First-principles data

## low-density amorphous InGaZnO4 (4.75 g/cm³), O atom (neighbours Zn at 1.96 Å (which has 4 O), In at 2.28 Å (5 O), In at 2.30 Å (6 O), In at 2.31 Å (3 O); 3.04 Å from the defect) at an O vacancy with one H 3.0 Å away (charge -1; as H on metal; the missing O was bonded to 2 In and 1 Zn; the metals nearest to the vacant site are In at 1.4 Å, In at 2.4 Å, Zn at 2.6 Å, Ga at 3.1 Å and In at 3.7 Å)
r2SCAN ΔSCF results
remark: not checked against measurements; a learned potential made the glass; metals trap two of the electrons, and in HSE06 such forms are almost never as stable as charge +1; without the cell's charged background, about 0.2 eV higher per unit of positive charge
oxygen 1s core-level binding energy minus its mean value in the film without defects: -0.84 eV

## wurtzite AlN (P63mc), Zn on Al's site next to Zn on Al's site, charge +1, spin 3/2, about Cs symmetry, nucleus: Al with 4 N at 1.87 to 1.91 Å, 1.91 Å from the atom with the most spin, mean of 2 alike, the higher in isotropic coupling's size of 2 such
PBEsol on HSE06 geometries results
quadrupole coupling constant CQ(²⁷Al): 4.54 MHz
atomic spin population (Voronoi partitioning): 0.000 electrons

## fluorinated α-Al2O3(0001) with 10.2×10¹⁴ F/cm², reaction Al* + 3 F* + Al(CH3)3(g) → Al vacancy + AlF2(CH3)(g) + AlF(CH3)2(g) at a top Al atom (originally bonded to 3 F and 3 O), in a rebuilt form of the surface, 1.37 nm² cell
RPBE//r2SCAN+rVV10 results
remark: r2SCAN+rVV10 missed its lab check on which materials etch; the surface has many rebuilt forms, and lower ones may exist
overall reaction energy per atom removed: 2.35 eV

## hydroxylated m-HfO2(-111) surface with terminal OH, bridging OH and H2O coverages of 2.3, 2.3 and 2.3 nm⁻², surface O atom (bonded to H and Hf; accepting an H bond from N, donating an H bond to O; level with the adsorbate-free surface's top heavy atom) beside reacted Zr(NMe2)4 (turned into C8H26N4Zr (with H2 from the slab, on O)), coverage 0.76 per nm²
r2SCAN ΔSCF on r2SCAN+rVV10 geometries results
remark: its lab check passed, but had no case like this; other products may be lower
binding energy Eb of the oxygen 1s level with respect to the vacuum level of the surface without adsorbates (calibrated to one measured line): 535.08 eV
O 1s chemical shift referenced to the substrate's own O 1s line: 0.34 eV
ΔBE_initial(O 1s) vs. substrate peak: -0.56 eV
screening component of the substrate-referenced oxygen 1s binding-energy shift: 0.90 eV

## tetragonal SrTiO3 (I4/mcm), Pt on Ti's site, charge +1, spin 1/2, about C1 symmetry, nucleus: O with 1 Pt at 1.94 Å, 1 Ti at 2.04 Å and 3 Sr at 2.66 to 2.78 Å, 1.94 Å from the atom with the most spin
HSE results
remark: some of the distortion may be the host's own
¹⁷O principal hyperfine coupling constant (smallest in magnitude): 10.1 MHz
intermediate-magnitude principal value of the ¹⁷O hyperfine tensor: 11.3 MHz
largest-magnitude principal value of the ¹⁷O hyperfine tensor: -47.8 MHz
core contribution to the ¹⁷O Fermi contact term: 15.8 MHz

## SiH3 on acac-precovered Ru(10-15) (1.8 acac/nm²), 1.69 nm² cell, acac: acetylacetonate
rev-vdW-DF2 results
d_min(Si–Ru), adsorbate Si to surface Ru: 2.35 Å
d_min(H–Ru), adsorbate H to surface Ru: 1.71 Å
length of the longest Si-H bond within the adsorbed species: 1.80 Å

## HF-modified GaN(0001) (1.9 HF adsorbed per nm², top Ga initially 75% OH-capped and 25% H2O-capped), 1.05 nm² cell
HSE06//r2SCAN+rVV10 results
remark: a rebuilt layer, which a real surface needn't reach; the polar slab has an unscreened field; the starting surface has a lower form
LUMO level of the upper half of the slab relative to vacuum: -3.08 eV

## (CH3)2NNH2(ads) → N(CH3)2(ads) + NH2(ads) on Rh(111) at an acac precoverage of 1.9 nm⁻², 1.57 nm² cell, acac: acetylacetonate
harmonic transition-state theory on optB88-vdW//rev-vdW-DF2 results
remark: the same calculation in rev-vdW-DF2 missed its lab check on clean surfaces' barriers; may be too fast, as any rise to the separated fragments isn't counted
log10 of the forward rate constant in s⁻¹ at 200 °C: 10.6
log10 of the forward rate constant in s⁻¹ at 300 °C: 11.4
log10 of the forward rate constant in s⁻¹ at 400 °C: 12.0

## zinc blende SiC, Mg at the Si position, net spin 2 μB at charge 0 and 1 μB at charge -1
HISS + one-dimensional multiphonon theory with HSE06 coupling results
remark: from an extrapolated curve; other routes probably dominate; such values missed their lab check badly, and real capture can be far faster
electron-capture cross section of the 0 charge state at 300 K, direct multiphonon process: 1.9e-22 cm²
hole capture cross section by direct multiphonon emission at 300 K for the defect in charge state -1: 2.8e-15 cm²

## aniline adsorbed on Cu(100), with half a layer of Cl in fourfold hollows (c(2×2)), coverage 0.99 per nm², intact
r2SCAN+rVV10 results
remark: not checked against measurements
E_ads (negative for stable adsorption): -0.52 eV

## a-GaZnO (Ga:Zn = 5:1), Ga atom (bonded to 4 O; 2.81 Å from the defect) at an O vacancy with one H 2.8 Å away (charge -1; as H on metal; the missing O was bonded to 3 Ga; the metals nearest to the vacant site are Ga at 1.5 Å, Ga at 1.6 Å, Ga at 2.3 Å, Ga at 2.9 Å and Ga at 3.1 Å)
LAK on r2SCAN geometries results
remark: such values missed their lab check; a learned potential made the glass; metals trap two of the electrons
⁷¹Ga quadrupolar coupling constant C_Q: -19.3 MHz

## reaction in which H2SO5 oxidises the Ge–Ge bond of the germanium model fragment GeH(GeH3)(OH)-GeH3 in an aqueous medium, 3 further explicit waters, etchant at 1 mol/L, its parts already together, multistep oxidation
r2SCAN-D4/SMD//B3LYP-D4 results
remark: this method missed its lab check; the change with temperature is unreliable; B3LYP-D4 and ωB97M-V disagree, so the saddle may be misplaced; ωB97M-V's barriers for Ge and SiGe are far above those from measured etch rates
log₁₀(k_TST/s⁻¹) per bond (80 °C, [preassociated etchant] = 1 M): 2.9
log₁₀(k_TST/s⁻¹) per bond (130 °C, [preassociated etchant] = 1 M): 3.1

## α-cristobalite SiO2(101) slab with 4.9 single Si–OH groups per square nanometer of surface, reaction Mg-O-H* + Sn(NMe2)4 → Mg-O-Sn(NMe2)3* + HNMe2 (next cycle's ligand exchange; following O-H* + MgCp2 → O-Mg(C5H5)* + CpH and then O-Mg(C5H5)* + H2O → O-Mg(OH)* + CpH; the grafted Mg is bonded to two O and one OH of the surface), 1.63 nm² cell
r2SCAN+rVV10 results
remark: the reference surface relaxed to a lower form; the starting fragment isn't quite the equation's
pre-reaction HOMO level of the slab relative to E_vac: -7.04 eV
vacuum-referenced LUMO level of the slab prior to the reaction: -1.30 eV
post-reaction HOMO level of the slab relative to E_vac (any gaseous by-product removed): -4.82 eV
lowest unoccupied orbital energy of the slab on the vacuum scale after the step, once any gaseous product has left: -1.44 eV

## polar orthorhombic (Pca21) Hf0.5Zr0.5O2 with Lu on 6.25% of the cation sites and compensating vacancies on 1.56% of the O sites, (111) film at 0% biaxial strain, one quasi-random Hf15Zr15Lu2O63 cell, uniform polarization reversal with the polar and spacer layers swapping roles
r2SCAN+rVV10 results
VTS per cation: 33.66 Å³
calculated bandgap (at the transition state): 4.1 eV

## β-Si3N4(0001) with 6.0 OH and 6.0 NH per nm², etch step (*N)SiF3 + HF(g) → *NH + SiF4(g) (HF breaking the last Si-N back bond, with a neighbouring group of the surface as the proton's relay; once the site has reacted with 2 HF), 1.50 nm² cell
transition-state theory on rev-vdW-DF2//r2SCAN+rVV10 results
remark: r2SCAN+rVV10 missed its lab check on barriers; a lower path may exist; the surface is metastable, as it has a lower form
log10 of the reaction rate per free site in s⁻¹ from the gas phase at 1 Torr and 25 °C: -20.3
log10 of the reaction rate per free site in s⁻¹ from the gas phase at 1 Torr and 250 °C: -10.7
log10 of the reaction rate per free site in s⁻¹ from the gas phase at 1 Torr and 600 °C: -5.6
log10 of the elementary-step rate constant in s⁻¹ from the adsorbed state at T = 25 °C: -19.9
log10 of the elementary-step rate constant in s⁻¹ from the adsorbed state at T = 250 °C: -6.2
log10 of the elementary-step rate constant in s⁻¹ from the adsorbed state at T = 600 °C: 1.1

## H_i defect in amorphous In-Ge oxide, cation ratio In:Ge = 5:1, 155-atom sample no. 2, Fermi level at the conduction band minimum, against ½H2
r²SCAN results
remark: a learned potential made the glass; not checked against measurements; corrected for the glass's own relaxation
minimum formation energy among the sites for charge +1: -1.96 eV

## splitting of Zn(OH)(H2O)2-OSn(OH)3 at the Zn-O linkage by aqueous HCl etchant (cluster model for IGZO, ITO and other In, Ga, Zn or Sn oxides), 3 further explicit waters, etchant at 1 mol/L, its parts already together, a path on which the metal first binds the new group
LC-ωPBE-D3(BJ)/SMD//B3LYP-D4 results
remark: this method missed its lab check; includes the metal's uptake of water; the metal may hold too few waters; forms with a further bridge, which can be much lower, were left out
free energy of the pre-reaction complex with respect to the isolated reactants at 25 °C: -131.2 kJ mol⁻¹
Gibbs free energy of the first transition state (Zn-Cl bond formation) relative to the separated reactants at 25 °C: -129.0 kJ mol⁻¹
ΔG of the intermediate vs. separated reactants (bond intact, new ligand other than H2O on the metal, 25 °C): -154.8 kJ mol⁻¹
ΔG_TS2 relative to the free reactants (Zn-O breaking, T = 25 °C): -122.7 kJ mol⁻¹

## clean (100)-oriented TiN surface, N atom (in C6H14N; bonded to 2 C, and to Ti of the surface) of the adsorbed product of the step SiH3(NiPr2) → SiH3* + NiPr2*, coverage 0.86 per nm²
r2SCAN+rVV10 results
remark: the product may have lower forms
N–C bond length: 1.47 Å
N–Ti bond length to the surface: 1.95 Å
vertical offset Δz from the highest non-H atom of the pre-adsorption surface: 2.2 Å

## hexagonal La2O3, Ge at the La position paired with a La vacancy defect, charge -1, spin 1/2, about C1 symmetry, nucleus: La with 7 O at 2.34 to 2.71 Å, 2.71 Å from the atom with the most spin
r2SCAN on HSE06 geometries results
remark: this charge is never the stable one; the isotropic part lacks core polarization
A_iso(¹³⁹La): -17.7 MHz
anisotropic ¹³⁹La hyperfine coupling constant b (A∥ = a + 2b): 0.79 MHz

## gas-phase dissociative ionization e⁻ + Zr(NMe2)3(O2CH) → Zr(NMe2)3⁺ + O2CH + 2 e⁻
ωB97M-V//ωB97X-D3(BJ) results
remark: not checked against measurements
thermodynamic threshold energy at 0 K: 10.95 eV

## VSi2 (P6222), interstitial He atom, under 1 bar of He, if no compound forms
r2SCAN+rVV10 on rescaled r2SCAN geometries results
remark: not checked against measurements
common logarithm of the equilibrium He-to-host atom ratio in solid solution at 100 °C: -77.9
common logarithm of the equilibrium He-to-host atom ratio in solid solution at 400 °C: -45.9
common logarithm of the equilibrium He-to-host atom ratio in solid solution at 800 °C: -31.1

## the gas-phase dissociative electron attachment e⁻ + TeCl(OtBu) → Te(OtBu) + Cl⁻
CCSD(T)//ωB97X-D3(BJ) results
remark: not checked against measurements
thermodynamic threshold energy at 0 K: -0.80 eV

## In-Ga-Zn oxide (amorphous, 3:1:2 metal atomic ratio), O atom (bonded to 1 In and 3 Zn; 3.17 Å from the defect) at an O vacancy (charge 0; the missing O was bonded to 1 In and 2 Zn; nearest metals Zn at 1.7 Å, Zn at 1.8 Å, In at 1.8 Å, In at 3.2 Å and Ga at 3.5 Å)
LAK on r2SCAN geometries results
remark: such values missed their lab check; a learned potential made the glass
¹⁷O NMR quadrupolar coupling parameter C_Q: 2.87 MHz

## wet-etch reaction in which aqueous OH⁻ breaks the Ge-Ge bond of germanium modeled as a Ge(OH)2F-GeH3 cluster, 3 further explicit waters, etchant at 1 mol/L, associative path
PBE0-D3(BJ)/SMD//B3LYP-D4 results
remark: this method missed its lab check; the change with temperature is unreliable; ωB97M-V's barriers for Ge and SiGe are far above those from measured etch rates
log10 of the reaction rate per bond in 1/s from the Eyring equation at 80 °C with 1 M etchant: 0.3